Computed values

formula & space group & method & remark & energy of mixing ΔE_mix (reference states: KAg3Se2 and KNa3Se2, both in space group C2/m) [meV per atom] \\
\hline
K2Na3Ag3Se4 & Cm & PBE+D3 & doubtful: it includes the strain energy of another functional's geometry & -20.45 \\